Task: estimate the r²SCAN with semicore states result for an O atom (bonded to 4 Zn at 1.94 to 2.08 Å) in amorphous InZnO_x (In/Zn = 1/3) (defect-free, quenched sample 3) (remark: such values missed their lab check; a learned potential made the glass).
Answer: ¹⁷O quadrupolar coupling constant C_Q 3.34 MHz

Task: estimate the RPBE result for Al3Hf [I4/mmm] (D022 structure) (remark: not checked against measurements).
Answer: Schottky formation energy per f.u. (isolated vacancies) 7.63 eV, exchange antisite (AB + BA) formation energy, defects far apart 2.93 eV, E_f(V_Al + Al_i) at infinite separation 2.92 eV and E_f(V_Hf + Hf_i) at infinite separation 5.31 eV

Task: estimate the ωB97M-V//ωB97X-D3(BJ) result for gaseous ScBr3 (name: scandium tribromide).
Answer: Sc 3d contribution to the orbital occupied by the extra electron at the optimized anion geometry 60 %, Sc 4s contribution to the orbital occupied by the extra electron at the optimized anion geometry 21 %, excess-electron orbital weight outside the occupied free-atom shells (relaxed anion) 19 % and √⟨r²⟩ of the excess-electron orbital at the anion's equilibrium structure 1.5 Å

Task: estimate the r²SCAN+rVV10 result for the etch step (*Si)3SiH + Cl2(g) → (*Si)2SiHCl + *SiCl (Cl2 breaking the Si-Si back bond) on Si(111), with one H on each top Si atom (1.15 nm² cell) (remark: not checked against measurements; a ligand bridges two atoms, which the equation doesn't show; other bonds change too).
Answer: ΔE from the separated reactants to the product -0.61 eV

Task: estimate the RPBE result for P incorporated on the Ni sublattice (P_Ni) in nickel monoaluminide [Pm-3m] (remark: not checked against measurements).
Answer: formation energy relative to the most stable P site in the extreme Ni-rich limit, where a native defect has zero formation energy 1.93 eV, formation energy relative to the most stable P site in the extreme Al-rich limit, where a native defect has zero formation energy 0.11 eV and relative formation energy of P (most stable site = 0) at chemical potentials midway between the two limits 1.02 eV

Q: What does HSE06 give for Sc2RuIn [P4/mmm] (remark: not checked against measurements)?
A: The G/A (ballistic) across (001) is 0.451 ×10¹⁵ S/m², the G/A (ballistic) across (100) is 0.282 ×10¹⁵ S/m², the G/A (ballistic) across (110) is 0.322 ×10¹⁵ S/m², the G/A (ballistic) across (101) is 0.354 ×10¹⁵ S/m², the G/A (ballistic) across (111) is 0.359 ×10¹⁵ S/m² and the orientation-averaged ballistic conductance per unit area is 0.387 ×10¹⁵ S/m².

Task: estimate the ωB97M-V//ωB97X-D3(BJ) result for the reaction Nb(SH)(g) → Nb(g) + SH(g) (remark: not checked against measurements).
Answer: BDE at 0 K 3.51 eV

Task: estimate the CCSD(T)//PBE0-D3(BJ) result for the gas-phase reaction TaBr5 + NH3 → TaBr4(NH2) + HBr (remark: not checked against measurements).
Answer: ΔH(298 K) of reaction 14.7 kJ mol⁻¹